Computed values

the gas-phase reaction Ge(nPr)4 → Ge(nPr)3 + nPr was studied in PBE0-D3(BJ), where its bond dissociation enthalpy at 298 K equals 311.8 kJ/mol and its reaction entropy at 298 K and 1 bar equals 218 J/(mol K).
An O atom (neighbours Zn at 1.96 Å (which has 3 O), In at 2.10 Å (6 O), Zn at 2.10 Å (5 O), In at 2.21 Å (5 O); 3.01 Å from the defect) at an O vacancy (charge +1; the missing O was bonded to 2 In and 2 Zn; nearest metals Zn at 1.7 Å, In at 2.1 Å, In at 2.2 Å, Zn at 2.9 Å and Zn at 3.4 Å) in amorphous 5:1:3 indium-gallium-zinc oxide was studied in HSE06 on r2SCAN geometries (remark: a learned potential made the glass; the structure isn't a minimum in HSE06; it may ionize in a larger cell; this form is never the stable one in HSE06), where its net s spin on the atom (in its PAW sphere) equals 0.005 electrons and its net p spin on the atom (in its PAW sphere) equals 0.035 electrons.